- non-crystalline SiOCN with 11 atom % H (represented by Si40O40N18C10H14), reaction Si-N + CH3OH → Si-OCH3 + H-N of one molecule with one Si-N bond, at one 1.78 Å bond picked as typical, with the attacked Si bonded to 1 O, 2 N and 1 C, and the leaving N to 3 Si at angles of 109° and 126° to the bond, at the transition state: r²SCAN+rVV10 (remark: the glass is a bond-switching model; the attacked bond doesn't fully break; a higher saddle may lie on the way) magnitude of the imaginary frequency with all other glass atoms fixed 783 1/cm, interatomic distance from the attacked Si center to the leaving-group N 1.95 Å, distance of the molecule's oxygen atom from the attacked silicon atom 1.91 Å, r(O_mol···H_transferred) 1.27 Å, distance between the leaving-group nitrogen and the transferring hydrogen 1.22 Å
- α-quartz SiO2, P_Si-B_Si pair, net magnetization 1 μB (q = +1), 0 μB (q = 0), metastable geometry for q = 0: HISS (remark: such barriers missed their lab check, and real ones can be far lower) classical hole trapping barrier from configuration-coordinate potential energy curves, defect charge 0 before capture 0.00 eV, Marcus activation energy for hole capture by the defect in charge state 0 0.02 eV
- the reaction Ru(C6H6)(chd)* → Ru(cyclo[CCHCHCHCHCH])(chd)* + H* on Al-terminated RuAl(100) precovered with 6.2 CH3 per nm², 1.61 nm² cell, chd: 1,3-cyclohexadiene: optB88-vdW//rev-vdW-DF2 (remark: the same calculation in rev-vdW-DF2 missed its lab check on clean surfaces' barriers; the barrier may be too high, as the path starts above the reactants' lowest state; it binds differently on the clean surface) change in transition-state energy from the clean surface, with both energies relative to the gas 1.38 eV
- gaseous MoSCl4, name: tetrachlorosulfidomolybdenum: binary-encounter-Bethe (BEB) theory on G0W0 levels//ωB97X-D3(BJ) (remark: not checked against measurements) kiz (Maxwellian, Te = 2 eV) 4.8e-16 m³/s, kiz (Maxwellian, Te = 3 eV) 4.5e-15 m³/s, kiz (Maxwellian, Te = 5 eV) 3.1e-14 m³/s, kiz (Maxwellian, Te = 10 eV) 1.6e-13 m³/s
- vacant N site near the boundary between Al2SiO5 and GaN(0001), GaN (0001) Ga-face against Al2SiO5, interface 1, 1.5 Å into GaN, site bonded to 4 Ga: HISS (remark: one site in one model; the defect moves or rebonds away from this site; includes a wider rearrangement of the stack; not converged with the cell's size; the same calculation in HSE06 missed its lab check) +3/+1 trap level above the GaN valence band edge 2.86 eV
- Ga3AlP4 [P-43m, #215], Au_i, ordered alloy: r2SCAN Bader charge on Au for defect charge state q = +1 -0.41 e, Bader charge on Au for defect charge state q = -1 -0.33 e
- H-terminated Si(100)-(2×1) (one H per dimer atom), one impact of a neutral 50 eV Ar atom, θi = 0°, aim point 0.1 Å off the centre of the largest gap between the top atoms, impact parameters 1.91 Å to Si (1.2 Å below the top) and 0.15 Å to Si (2.5 Å below the top), T = 0 K, at the instant of maximum force on the projectile: r²SCAN+rVV10 on r²SCAN geometries (remark: not checked against measurements; one trajectory, not a mean) potential energy U, with U = 0 for the slab at rest and the projectile infinitely far away 24.15 eV
- single O atom inserted into amorphous Pd80Si20, in one cell, at the most stable site, with nearby atoms Si 1.65, Pd 2.22, Pd 2.23, Pd 2.33 Å away, without zero-point energy: r2SCAN (remark: not checked against measurements; a learned potential made the glass) solution energy E_sol at the lowest-energy site (per atom, referenced to triplet O2 gas) -0.82 eV
- gas-phase ligand exchange VOCl3 + Al(N(CH3)2)3 → VO(N(CH3)2)Cl2 + Al(N(CH3)2)2Cl: r²SCAN-D4//ωB97X-D3(BJ) (remark: not checked against measurements; one step's saddle wasn't found in DFT) singlet TS enthalpy at 298 K with respect to the isolated reactants (step 1 of 2) -45.2 kJ mol⁻¹
- amorphous oxide of In and Zn in the atomic ratio 1:3, O atom (neighbours Zn at 1.95 Å (which has 4 O), Zn at 2.03 Å (5 O), Zn at 2.11 Å (4 O), In at 2.19 Å (5 O); 1.75 Å from the defect) at an O vacancy (charge +2; the missing O was bonded to 1 In and 2 Zn; nearest metals Zn at 2.2 Å, In at 2.2 Å, Zn at 2.2 Å, Zn at 2.5 Å and Zn at 2.8 Å), 1 eV line broadening, absolute energy scale set by the measured peak of ZnO: r²SCAN with a full core hole (remark: not checked against measurements; a learned potential made the glass) O K-edge absorption cross section at the 1st of 3 peaks 1.03 Mb, σ_peak (O K-edge, 2nd of 3 peaks) 0.82 Mb, O K-edge XANES peak cross-section (peak 3 of 3) 0.55 Mb
- amorphous oxide of In and Ga in the atomic ratio 1:2, O atom (neighbours Ga at 1.84 Å (which has 5 O), Ga at 1.85 Å (5 O), In at 2.17 Å (6 O)), quenched sample no. 6, free of defects, convolved with a 1 eV broadening function, energies calibrated on the observed peak of ZnO: r²SCAN with half a core hole (remark: not checked against measurements; a learned potential made the glass) O K-edge absorption cross section at the 1st of 3 peaks 0.86 Mb, σ_peak (O K-edge, 2nd of 3 peaks) 0.99 Mb, O K-edge XANES peak cross-section (peak 3 of 3) 1.03 Mb
- pristine (0001) facet of Ru, ordered monolayer of the thiol C18H38S (R-SH → RS* + ½ H2, R = octadecyl), 5.29 molecules/nm², 1 per cell: rev-vdW-DF2 (remark: this kind of calculation missed its lab check) monolayer thickness (top atom of the uncoated surface to top atom of the molecules, excluding H) 25.0 Å
- a-Ga2O3, one Ar atom, at one cell's bottleneck, in a ring of 5 Ga and 5 O atoms, centred 1.67 Å from the nearest atom of the undisturbed glass, closest contact Ar to O 2.36 Å, at the transition state: r²SCAN+rVV10 (remark: a learned potential made the glass; bonds of the glass change; a lower path may be missing; the top is approximate, as no saddle converged) Bader effective charge of argon -0.04 e, Δr_max of the host atoms 1.23 Å, energy cost of deforming the glass 2.37 eV, residual strain energy after gas removal 0.82 eV
- rutile SnO2, In_Sn, spin state with total moment 1 μB for defect charge 0 and 0 μB for defect charge -1: HSE06 (remark: such values missed their lab check) effective vibrational quantum ħΩ at charge 0 along the generalized coordinate Q between charge states 0 and -1 25 meV, relaxation energy in charge state -1, from the equilibrium geometry of charge state 0 1.26 eV, Huang–Rhys factor S for relaxation in charge state -1 from the geometry of charge state 0 37, effective vibrational quantum ħΩ at charge -1 along the generalized coordinate Q between charge states 0 and -1 30 meV, luminescence band width at 0 K for capture of an electron by the defect with charge 0 0.52 eV
- zero-bias junction of FE Hf0.5Zr0.5O2(001) (Pca2_1) with O-terminated IrO2(100) on both sides, 8 cation planes thick, ordered alloy, rutile IrO2 strained to fit the film, abrupt single-domain model, polarization counted from cubic fluorite, with 1 O removed for each outermost cation at its top interface, polarized toward the top interface: PBEsol on r²SCAN+rVV10 geometries (remark: not checked against measurements; some inner layers became tetragonal or distorted; an electrode reconstructed; the reference film became distorted at an interface) top-interface CBO shift from the stoichiometric-interface value -0.06 eV
- CH2CH2I on the (111) surface of rhodium precovered with 5.0 iodine atoms per nm², slab area 1.01 × 10⁻¹⁴ cm² per cell: rev-vdW-DF2 (remark: an adsorbed state may be short-lived) net QTAIM charge on the adsorbate -0.03 e, ΔΦ_ads -0.25 eV, top harmonic vibrational frequency of the adsorbed species 3052 1/cm